ordered GeSe0.5S0.5, 2D slab
functional: WC
remark: doubtful: it includes the strain energy of another functional's geometry
enthalpy of mixing from the two-dimensional end members GeSe and GeS of the same structure type: 7.495 meV/atom